ZnSeO<sub>4</sub> (I-4, #82) was studied in r2SCAN, where its highest vibration at Γ, without the longitudinal shift equals 866 cm⁻¹, its strongest Raman line between 120 and 400 cm⁻¹ equals 349 cm⁻¹, its scattering efficiency of the strongest Raman line between 120 and 400 cm⁻¹ equals 53.5 10⁻⁹ per cm and steradian, its scattering efficiency of all the Raman lines between 120 and 400 cm⁻¹, longitudinal ones aside equals 87.3 10⁻⁹ per cm and steradian and its share of the strongest Raman line between 120 and 400 cm⁻¹ in the spectrum's area equals 12 %. Within r2SCAN, Li<sub>2</sub>NiGe<sub>2</sub> (I4<sub>1</sub>/amd, #141) is found to have a highest vibration at Γ, without the longitudinal shift of 480 cm⁻¹, a lowest optical vibration of 99 cm⁻¹ and a root-mean-square frequency of the vibrations of 270 cm⁻¹. Hf<sub>6</sub>Be<sub>22</sub>B (Fm-3m, #225) was studied in r2SCAN, where its highest vibration at Γ, without the longitudinal shift equals 646 cm⁻¹, its lowest optical vibration equals 116 cm⁻¹ and its root-mean-square frequency of the vibrations equals 447 cm⁻¹. ε-TiH<sub>2</sub> (I4/mmm, #139) was studied in r2SCAN, where its highest vibration at Γ, without the longitudinal shift equals 1411 cm⁻¹, its lowest optical vibration equals 1086 cm⁻¹ and its frequency of H in step with its own copies equals 1226 cm⁻¹. CaClF<sub>3</sub> (Amm2, #38) was studied in r2SCAN, where its highest vibration at Γ, without the longitudinal shift equals 491 cm⁻¹, its strongest Raman line between 120 and 400 cm⁻¹ equals 162 cm⁻¹, its scattering efficiency of the strongest Raman line between 120 and 400 cm⁻¹ equals 102.4 10⁻⁹ per cm and steradian, its scattering efficiency of all the Raman lines between 120 and 400 cm⁻¹, longitudinal ones aside equals 139.1 10⁻⁹ per cm and steradian and its share of the strongest Raman line between 120 and 400 cm⁻¹ in the spectrum's area equals 24 %. Within r2SCAN, LiCa<sub>2</sub>OsH<sub>6</sub> (Fm-3m, #225) is found to have a highest vibration at Γ, without the longitudinal shift of 1825 cm⁻¹, a lowest optical vibration of 142 cm⁻¹ and a frequency of H in step with its own copies of 1086 cm⁻¹. SeO<sub>2</sub> (Pmc2<sub>1</sub>, #26) was studied in r2SCAN, where its highest vibration at Γ, without the longitudinal shift equals 936 cm⁻¹, its strongest Raman line between 120 and 400 cm⁻¹ equals 246 cm⁻¹, its scattering efficiency of the strongest Raman line between 120 and 400 cm⁻¹ equals 259.5 10⁻⁹ per cm and steradian, its scattering efficiency of all the Raman lines between 120 and 400 cm⁻¹, longitudinal ones aside equals 1025.2 10⁻⁹ per cm and steradian and its share of the strongest Raman line between 120 and 400 cm⁻¹ in the spectrum's area equals 11 %. ScCu2Al (Fm-3m) was studied in r2SCAN, where its highest vibration at Γ, without the longitudinal shift equals 292 cm⁻¹, its lowest optical vibration equals 120 cm⁻¹ and its root-mean-square frequency of the vibrations equals 196 cm⁻¹. perovskite-type ScRh<sub>3</sub>B was studied in r2SCAN, where its highest vibration at Γ, without the longitudinal shift equals 572 cm⁻¹, its lowest optical vibration equals 130 cm⁻¹ and its frequency of Sc in step with its own copies equals 170 cm⁻¹. SrAu<sub>2</sub>Ga<sub>5</sub> (P4mm, #99) was studied in r2SCAN, where its highest vibration at Γ, without the longitudinal shift equals 206 cm⁻¹, its lowest optical vibration equals 50 cm⁻¹ and its frequency of Sr in step with its own copies equals 103 cm⁻¹. Within r2SCAN+rVV10, BeICl (I2<sub>1</sub>2<sub>1</sub>2<sub>1</sub>, #24) is found to have a highest vibration at Γ, without the longitudinal shift of 568 cm⁻¹, a strongest Raman line between 120 and 400 cm⁻¹ of 217 cm⁻¹, a scattering efficiency of the strongest Raman line between 120 and 400 cm⁻¹ of 56.1 10⁻⁹ per cm and steradian, a scattering efficiency of all the Raman lines between 120 and 400 cm⁻¹, longitudinal ones aside of 81.9 10⁻⁹ per cm and steradian and a share of the strongest Raman line between 120 and 400 cm⁻¹ in the spectrum's area of 22 %. Within r2SCAN, V<sub>2</sub>H (I4<sub>1</sub>/amd, #141) is found to have a highest vibration at Γ, without the longitudinal shift of 1916 cm⁻¹, a lowest optical vibration of 208 cm⁻¹ and a frequency of H in step with its own copies of 1140 cm⁻¹. LaRu<sub>2</sub>P<sub>2</sub> (I4/mmm, #139) was studied in r2SCAN, where its highest vibration at Γ, without the longitudinal shift equals 395 cm⁻¹, its lowest optical vibration equals 88 cm⁻¹ and its root-mean-square frequency of the vibrations equals 247 cm⁻¹. RbKTeO<sub>3</sub> (P-3, #147) was studied in r2SCAN, where its highest vibration at Γ, without the longitudinal shift equals 770 cm⁻¹, its strongest Raman line between 700 and 1400 cm⁻¹ equals 770 cm⁻¹, its scattering efficiency of the strongest Raman line between 700 and 1400 cm⁻¹ equals 125.7 10⁻⁹ per cm and steradian, its scattering efficiency of all the Raman lines between 700 and 1400 cm⁻¹, longitudinal ones aside equals 180.6 10⁻⁹ per cm and steradian and its share of the strongest Raman line between 700 and 1400 cm⁻¹ in the spectrum's area equals 42 %. GdOsH<sub>6</sub> (R3m, #160) was studied in r2SCAN, where its highest vibration at Γ, without the longitudinal shift equals 2020 cm⁻¹ and its lowest optical vibration equals -482 cm⁻¹.